DFT results

| Compound | Symmetry | System | Method | Result |
|---|---|---|---|---|
| Sn2SSe3 | C2/m | C2/m order with 39% unlike pairs | r2SCAN+D3(BJ) | density 4.366 g/cm³; mean distance to the nearest neighbour 2.487 Å; lattice constant a 11.23 Å; lattice constant b 6.600 Å; lattice constant c 11.02 Å; β of the conventional cell 109.5 ° |
| Zr2PtS2Se4 | P3m1 | - | r2SCAN+D3(BJ) | density 6.006 g/cm³; mean distance to the nearest neighbour 2.586 Å; lattice constant a 3.717 Å; lattice constant c 17.50 Å; mean distance from the Pt site to its 6 nearest neighbours 2.510 Å |
| HfVF6 | I4/mmm | - | r²SCAN | density 4.287 g/cm³; mean distance to the nearest neighbour 1.998 Å; lattice constant a 5.731 Å; lattice constant c 8.102 Å; mean distance from the Hf site to its 6 nearest neighbours 1.989 Å |
| Au3NbSeTe3 | R3m | - | PBEsol | density 8.236 g/cm³; mean distance to the nearest neighbour 2.594 Å; lattice constant a 8.568 Å; lattice constant c 10.90 Å; mean distance from the Au site to its 6 nearest neighbours 2.798 Å |
| Mo7Ni3 | C2/m | - | PBEsol | density 10.20 g/cm³; mean distance to the nearest neighbour 2.603 Å; lattice constant a 13.64 Å; lattice constant b 3.864 Å; lattice constant c 5.349 Å; β of the conventional cell 101.7 ° |
| CuIrCoSn | F-43m | - | PBEsol | density 13.04 g/cm³; mean distance to the nearest neighbour 2.617 Å; lattice constant a 6.044 Å; mean distance from the Cu site to its 8 nearest neighbours 2.617 Å |
| Ba5Mg | P4/mmm | - | r²SCAN | density 3.336 g/cm³; mean distance to the nearest neighbour 4.102 Å; lattice constant a 4.434 Å; lattice constant c 18.00 Å; shortest distance from Mg to another atom 3.770 Å |
| MoGe3S4Se4 | P3m1 | - | rev-vdW-DF2 | density 5.030 g/cm³; mean distance to the nearest neighbour 2.493 Å; lattice constant a 3.482 Å; lattice constant c 23.84 Å; mean distance from the Ge site to its 6 nearest neighbours 2.511 Å |